| compound | symmetry | functional | result |
|---|---|---|---|
| ordered W0.5Mo0.5Te2 | Pm, #6 | vdW-DF-cx | net magnetic moment 0.00 μB per atom |
| AlMg2LiTe4 | I-42m, #121 | r²SCAN+rVV10 | density 3.87 g/cm³; energy above competing phases 4 meV/atom; cohesive energy 3.29 eV/atom |
| Sn7BeCo16Fe8 | Fm-3m, #225 | r²SCAN | formation energy -0.06 eV per atom |
| Ga2Cs2Te5 | C2/c, #15 | GGA-PBEsol | shear modulus 6 GPa; Young's modulus 15 GPa |